Calculated properties

Formula, Space group, Theory, Average Bader charge of Ti [e], Average Bader charge of Rh [e], Average Bader charge of Zn [e]
tetragonal RhTi5Zn4, "P4/mmm, tetragonal", r2SCAN, 1.17, -1.63, -1.06